Simulation summary

With r2SCAN-D4//ωB97X-D3(BJ), we obtain for the gas-phase reaction Hf(CH3O)3Cp + Si(NH2)4 → Hf(CH3O)2(NH2)Cp + Si(NH2)3(OCH3) (second reactant: a molecular model of an amino group; surface modeled: silicon nitride) (remark: not checked against measurements; another of the model's groups binds in the highest saddle, which may lie too low) a ΔH_TS (298 K, singlet, step 2 of 2, vs. separated reactants) of -11.6 kJ mol⁻¹. With r2SCAN+rVV10, we obtain for a Cl atom (bonded to 3 Ir of the surface; one of 2 alike) of reacted SOCl2 (split into OS (on Ir) and 2 × Cl (on Ir)) on bare Ir(111) surface (surface coverage 0.98 nm⁻²) (remark: other products may be lower) a shortest Cl–Ir bond length to the surface of 2.48 angstrom, a length of the longest bond from chlorine to surface iridium of 2.53 angstrom and a height relative to the topmost heavy atom of the surface before adsorption of 1.9 angstrom.